DFT results

surface reaction MoO2Cl2_ads → MoO2Cl_ads + Cl_ads on Mo(321) with 7.2 × 10¹⁴ cm⁻² of preadsorbed Cl, 1.11 nm² of surface per periodic cell by rev-vdW-DF2 (remark: the layer rearranges into a higher form than its reference, and a lower one may exist; the saddle is mainly another motion than the bond's breaking) -> Mo-Cl bond length in the transition state (breaking bond) 3.67 Å, abs(ν_imag) at the TS, rigid slab 13 1/cm, q_Bader(ads) at the TS -2.20 e, ZPVE correction to the forward barrier height -0.01 eV